Task: estimate the PET-OMat-S (machine-learned potential) result for the point defect V_In[0] in hexagonal ordered Mg1.5Zn0.5In in P-62m (supercell size: 36 atoms, reference: pure elements).
Answer: defect formation enthalpy ΔHf 0.50 eV

Task: estimate the DFT (PBEsol) result for orthorhombic hafnium zirconium nitride HfZrN in Cmmm.
Answer: computed band gap 0.00 eV

Q: What does DFT-LDA give for the point defect P_Se in hexagonal ordered AlSe0.5S0.5 in P-6m2 (1/18 substitution)?
A: The total spin moment ms of the cell is 0.964 Bohr magnetons and the largest on-site spin moment is 0.119 Bohr magnetons.

Q: What does DFT (PBE) give for a freestanding sheet of ordered HfSe1.5S0.5?
A: The ⟨dNN⟩ is 2.628 Å, the out-of-plane distance between the outermost atoms is 3.192 Å, the lattice parameter a is 7.469 Å and the mean interatomic distance between hafnium and its 6 nearest neighbouring atoms is 2.652 Å.